Calculated properties

crystal & system & method & remark & A_iso(¹⁷O) [MHz] & smallest-magnitude principal value of the ¹⁷O hyperfine tensor [MHz] & intermediate-magnitude ¹⁷O A-tensor principal component [MHz] & ¹⁷O hyperfine tensor eigenvalue of greatest magnitude [MHz] \\
\hline
amorphous InGaZnO4 & O atom (neighbours Zn at 2.03 Å (which has 5 O), Zn at 2.09 Å (4 O), In at 2.15 Å (5 O), In at 2.27 Å (5 O); 2.82 Å from the defect) at an O vacancy (charge +1; the missing O was bonded to 3 In and 1 Ga; nearest metals In at 2.1 Å, In at 2.3 Å, Ga at 2.3 Å, In at 2.5 Å and Ga at 3.4 Å) & LAK on r2SCAN geometries & not checked against measurements; a learned potential made the glass; it may ionize in a larger cell; this form is never the stable one in HSE06 & -55.5 & -48.7 & -49.1 & -68.8 \\